Calculated properties

According to PBEsol ΔSCF on r2SCAN+rVV10 geometries, a Cl atom (in C3H7ClSi; bonded to Si, and to Ru of the surface) of reacted Si(nPr)Cl3 (split into C3H7ClSi (on O and Ru) and 2 × Cl (on Ru)) on Ru(0001), with a quarter layer of O in hcp hollows (2×2) (coverage 0.99 per nm²) (remark: its lab check passed, but had no case like this; other products may be lower) has a BE(Cl 2p3/2) relative to the Fermi edge with single-line experimental calibration of 198.77 eV.

According to r2SCAN+rVV10, Ca$_{3}$Hf$_{2}$O$_{7}$ (Ruddlesden-Popper) ((001) film at 0% biaxial strain, space group Cmc21) (remark: not checked against measurements) has a normalized projection of the VBM onto O atoms of 0.94, a Hf character of the CBM of 0.75, a Ca character of the CBM of 0.18 and an O character of the CBM of 0.07.